Simulation summary

formula & symmetry & system & functional & remark & result \\
\hline
MgZn2InGaO6 & Pm & - & GGA-PBEsol & - & cell volume per atom 11.9 A^3/atom \\
lutetium lead carbide Lu3PbC & Pm-3m & cell parameters taken from Lu3SnC & PET-OMat-S (machine-learned potential) & - & Voigt–Reuss–Hill shear modulus 67.50 GPa; E_VRH 162.8 GPa; C11 199.1 GPa; C12 38.60 GPa; C44 60.12 GPa; isotropic Poisson ratio (VRH) 0.205 \\
SbBPAs & R3m & - & HSEsol & - & calculated bandgap energy 0.00 eV \\
CS2 & P42/mnm & (001)-plane biaxial strain: +0.75% & vdW-DF & doubtful & directionally averaged hole effective mass (harmonic mean) 1.025 m_0 \\